Hf2TiSiC4 in P3m1, P3m1 order with 40% unlike pairs by HSE06 => theoretical bandgap 1.71 eV